Computed values

r2SCAN+rVV10 predicts that the band of the torsion of OH bonded to Hf (mixed with the antisymmetric Zr-Cl stretch of Cl bonded to Zr; one mode per cell) at the reacting site after the step Hf-O-H* + ZrCl4 → Hf-O-ZrCl3* + HCl (earlier: HfCl4 binds at O-H and loses Cl as HCl, then H2O replaces the grafted group's Cl with OH, releasing HCl (three times)) on α-cristobalite SiO2(101) with 4.9 single silanols per nm² (1.6 nm² cell) (remark: the product may have lower forms; less sure, as it couples to atoms that were held) has a contribution of the assigned motion to the band of 51 %. r2SCAN+rVV10 gives the band of the rock of CH2 bonded to C and two Ru (one mode per cell) at the reacting site after the step ZnEt2 → ZnEt* + Et* on Ru(0001)-(2×2)-O (hcp hollow, 1/4 ML) (cell area 1.0 nm²) (remark: the product may have lower forms) a contribution of the assigned motion to the band of 58 %.